With r2SCAN, we obtain for an O atom (bonded to 3 Ga; 2.80 Å from the defect) at interstitial H (charge -1; as H on metal; nearest metals Ga at 1.5 Å, Ga at 2.7 Å, Ga at 2.8 Å, Ga at 3.2 Å and Zn at 3.4 Å) in a-Ga-Zn-O (cation ratio Ga:Zn = 5:1) (remark: not checked against measurements; a learned potential made the glass; usually not the lowest form at this charge; without the cell's charged background, about 0.2 eV higher per unit of positive charge; with the core hole its sign may differ) an initial-state O 1s binding-energy shift (relative to its element's mean in the defect-free film) of 0.06 eV and an initial-state O 1s binding-energy shift (relative to the same atom without the defect) of -0.26 eV.
Calculations on mercury incorporated on the silicon sublattice in 4H-carborundum (4H structure, charge state -2, at the silicon site coordinated by 4 carbon atoms at 1.89 to 1.90 Å) with r2SCAN (remark: such values missed their lab check; the frozen core may make Si's shifts 10 to 20% too large) yield an initial-state Si 2p binding-energy shift from the perfect crystal (mean over 8 atoms 3.1 Å from the defect's centre, the lower in value of 2 sorts there) of -0.97 eV and an initial-state Si 2p binding-energy shift from the perfect crystal (mean over 3 atoms 3.1 Å from the defect's centre, the higher in value of 2 sorts there) of -0.93 eV.
With ωB97M-V/SMD//B3LYP-D4, we obtain for the intermediate in the aqueous cleavage of the Si-C bond of SiF3-CH2Si(OH)3 (a cluster model of SiC or SiCO) by water (3 further explicit waters, in pure water, associative path; at this point: adduct) a Si-C Wiberg bond order (bond to the leaving group) of 0.76, an intrinsic atomic orbital charge on the central Si of 1.94 e, an intrinsic atomic orbital charge on the leaving C of -1.20 e and a Si-O Wiberg bond order (new bond) of 0.55.
Calculations on NH2NH adsorbed on Ru(10-15) precovered with 0.6 cymene per nm² (1.69 nm² cell, cymene: p-cymene) with RPBE//rev-vdW-DF2 (remark: the same calculation in rev-vdW-DF2 missed its lab check on clean surfaces; the search may have missed a lower arrangement of the layer; the clean surface was searched harder than the layer; the clean surface's cell may differ in width) yield a change in adsorption energy from the clean surface (positive if weaker) of 0.49 eV.
Calculations on the bimolecular gas-phase exchange Co(CH2CHCH2)(CO)3 + BCl3 → CoCl(CO)3 + BCl2CH2CHCH2 with transition-state theory with Eckart tunneling on PBE0-D3(BJ)//ωB97X-D3(BJ) (ωB97X-V for some structures) (remark: not checked against measurements; part of the path wasn't followed, so the barrier may be higher; needs a change of spin, so may be far slower) yield a log10 of the rate constant in cm³ molecule⁻¹ s⁻¹ (100 °C, singlet path, high-pressure limit) of -25.7, a log10 of the rate constant in cm³ molecule⁻¹ s⁻¹ (200 °C, singlet path, high-pressure limit) of -23.5, a log10 of the rate constant in cm³ molecule⁻¹ s⁻¹ (300 °C, singlet path, high-pressure limit) of -22.1 and a log10 of the rate constant in cm³ molecule⁻¹ s⁻¹ (400 °C, singlet path, high-pressure limit) of -21.0.
With ωB97M-V//r2SCAN+rVV10 with a CCSD(T) cluster correction, we obtain for the reaction H(g) + CH3* → CH2* + H2(g) (abstraction by a radical) at a surface C atom on otherwise H-passivated C(110) diamond surface (H on an adjacent C, 1.07 nm² surface cell) (remark: r2SCAN+rVV10 missed its lab check on barriers) an activation barrier (from the adsorbed state) of 0.29 eV, a transition-state energy (relative to the separated reactants) of 0.31 eV, a reverse barrier (from the adsorbed products) of 0.80 eV and an overall barrier (largest rise from any state to a later one, desorption included) of 0.31 eV.
With r2SCAN, we obtain for an O atom (bonded to 2 Ga and 2 Zn; 3.19 Å from the defect) at an O vacancy (charge 0; the missing O was bonded to 1 Ga and 2 Zn; nearest metals Ga at 1.5 Å, Zn at 1.5 Å, Zn at 2.2 Å, Zn at 3.2 Å and Zn at 3.6 Å) in a-Ga-Zn-O (cation ratio Ga:Zn = 1:5) (remark: such values missed their lab check; a learned potential made the glass) a quadrupole coupling C_Q of ¹⁷O of -1.93 MHz and a field-gradient asymmetry η of 0.64.
With DD-RSH-CAM, we obtain for Cu on La's site in hexagonal La2O3 (P-3m1) a distance from the Cu atom to its nearest neighbour, O (charge -1) of 1.92 Å, a displacement of the Cu atom from the lattice site (charge -1) of 1.01 Å, a distance from the Cu atom to its nearest neighbour, O (charge -2) of 1.88 Å, a displacement of the Cu atom from the lattice site (charge -2) of 1.00 Å, a distance from the Cu atom to its nearest neighbour, O (charge -4) of 2.22 Å and a displacement of the Cu atom from the lattice site (charge -4) of 1.55 Å.
With rev-vdW-DF2, we obtain for an adlayer of TiCp on Si/Ti-terminated C54-TiSi2(131) (axes a < b < c) (cell cross-section 1.84 nm^2) a work function (2.2 per nm²) of 3.68 eV, a mean Bader charge per adsorbate (2.2 per nm²) of 0.51 e, a work function (2.7 per nm²) of 3.54 eV, a mean Bader charge per adsorbate (2.7 per nm²) of 0.45 e, a work function (3.3 per nm²) of 3.71 eV and a mean Bader charge per adsorbate (3.3 per nm²) of 0.48 e.
With ωB97M-V//r2SCAN+rVV10 with a CCSD(T) cluster correction, we obtain for the etch step (*O)2SiF(OH) + HCl(g) → (*O)2SiClF + H2O(g) (HCl replacing OH) on OH-terminated a-SiO2, 4.1 OH/nm² (initial first coordination shell of one Si: F at 1.59 Å and O at 1.59, 1.61, 1.63 Å, in-plane cell area 1.45 nm²) (remark: r2SCAN+rVV10 missed its lab check on barriers; one patch of a glass that a learned potential made; one site of one small amorphous model; the reference surface relaxed to a lower form; the surface is metastable, as it has a lower form) an activation barrier (from the adsorbed state) of 1.06 eV.
Calculations on 2D SiGeTe2 (SnS prototype), top Si+Te, bottom Ge+Te (after relaxation of an initially polar structure) with PBEsol (remark: not checked against measurements; another form is lower than the polar one) yield a valence band maximum relative to the vacuum above of -3.912 eV and a conduction band minimum relative to the vacuum above of -3.505 eV.
With r2SCAN, we obtain for V dissolved in WC (tungsten monocarbide) (P-6m2) (chemical potentials bounded by the elemental phases or spontaneous vacancy formation, competing compounds not considered) (remark: not checked against measurements) an equilibrium activation energy of diffusion as an interstitial, from its most stable site (W-rich) of 10.74 eV and an equilibrium activation energy of diffusion as an interstitial, from its most stable site (C-rich) of 11.21 eV.
Calculations on an O atom (bonded to 2 In and 2 Ga; 3.74 Å from the defect) at an O vacancy with one H 2.4 Å away (charge -1; as H on metal; the missing O was bonded to 1 Ga and 2 Zn; the metals nearest to the vacant site are Zn at 1.5 Å, Ga at 1.6 Å, Zn at 1.6 Å, Zn at 3.5 Å and Ga at 3.6 Å) in amorphous InGaZnO4 of low density (5.24 g/cm³) with r2SCAN (remark: such values missed their lab check; a learned potential made the glass; metals trap two of the electrons, and in HSE06 such forms are almost never as stable as charge +1) yield a quadrupole coupling C_Q of ¹⁷O of -2.35 MHz and a field-gradient asymmetry η of 0.79.
Calculations on an interstitial hydrogen atom in rutile titanium(IV) oxide (overall spin moment 0 μB when the defect charge is +1, 1 μB when it is 0) with HISS (remark: depends on the cell's size; the host also self-traps holes; such values missed their lab check) yield an emission width at 0 K (hole capture at charge 0) of 0.60 eV.
Calculations on a Ga atom (bonded to 4 O; 3.13 Å from the defect) at an O vacancy (charge 0; the missing O was bonded to 1 In and 2 Ga; nearest metals Ga at 1.5 Å, Ga at 1.6 Å, In at 2.3 Å, Zn at 2.9 Å and Zn at 2.9 Å) in amorphous mixed oxide of indium, gallium and zinc in the atomic proportions 1:2:1 with HSE06 on r2SCAN geometries (remark: such values missed their lab check; a learned potential made the glass) yield a quadrupole coupling C_Q of ⁷¹Ga of -8.3 MHz.
With G0W0@ωB97X-D3(BJ)//ωB97X-D3(BJ), we obtain for gaseous Mo(NH2) (name: amidomolybdenum) (remark: not checked against measurements; a structure keeps a stray imaginary mode) a binding energy of occupied level 7 (counted from the highest, with levels of like energy grouped) of 12.6 eV, a binding energy of occupied level 8 (counted from the highest, with levels of like energy grouped) of 15.6 eV and a binding energy of occupied level 9 (counted from the highest, with levels of like energy grouped) of 25.0 eV.